First-principles data

unsupported (100) nanosheet comprising 8 cationic layers of t-HfO2 (P42/nmc), indexed in a 3.6 × 3.6 × 5.2 Å basis, double-sided HCl adsorption, 1 per side per 37 Å² cell
functional: r2SCAN+rVV10
remark: not checked against measurements; sensitive to the arrangement of H; the k-mesh can miss a band edge
electron affinity (from the bulk band edge, mean of both faces): 2.98 eV